First-principles data

Q: What does r²SCAN+rVV10 with HSE06 band edges give for an orthorhombic NiSi(001) contact to rhombohedral Ba2PCl(10-14), lattice match 2 (remark: this method failed a lab check: a barrier's change between two metals on one substrate)?
A: The barrier height ΦBn is 0.682 eV and the barrier height ΦBp is 1.13 eV.

Task: estimate the r²SCAN+rVV10 with HSE06 band edges result for I4/mmm Pt2Si(112) on P-3m1 SrZn2As2(10-11) (remark: this method failed a lab check: a barrier's change between two metals on one substrate).
Answer: barrier height ΦBn 0.784 eV and barrier height ΦBp 0.303 eV

Task: estimate the r²SCAN+rVV10 with HSE06 band edges result for a trigonal Ti2O(10-10) contact to cubic RuSi(100) (remark: this method failed a lab check: a barrier's change between two metals on one substrate).
Answer: barrier height ΦBn 0.427 eV and barrier height ΦBp 0.269 eV

Q: What does r²SCAN with HSE06 band edges give for WSi2 on GaSb(001) (remark: this method failed a lab check: a barrier's change between two contacts on one III–V crystal; this method failed a lab check: a barrier's change between two nitrides or other such compounds on Si or Ge)?
A: The barrier height ΦBn is 0.402 eV and the barrier height ΦBp is 0.135 eV.

Q: What does r²SCAN with HSE06 band edges give for the W–BeTe(110) interface (remark: this method failed a lab check: a barrier's change between two contacts on one III–V crystal; this method failed a lab check: a barrier's change between two nitrides or other such compounds on Si or Ge)?
A: The barrier height ΦBn is 1.41 eV and the barrier height ΦBp is 0.999 eV.

Q: What does r²SCAN+rVV10 with HSE06 band edges give for Ag(111)/KMgF3(110)?
A: The barrier height ΦBn is 3.48 eV.

Task: estimate the r²SCAN+rVV10 with HSE06 band edges result for P63/mmc Mo2GaC(0001) on I-42d ZnGeAs2(110) (remark: this method failed a lab check: a barrier's change between two metals on one substrate).
Answer: barrier height ΦBn 0.407 eV and barrier height ΦBp 0.614 eV

Q: What does r²SCAN+rVV10 with HSE06 band edges give for an α2-Ti3Al(0001) contact to palmierite-type Ba3P2O8(0001) (remark: this method failed a lab check: a barrier's change between two metals on one substrate)?
A: The barrier height ΦBn is 1.51 eV and the barrier height ΦBp is 5.55 eV.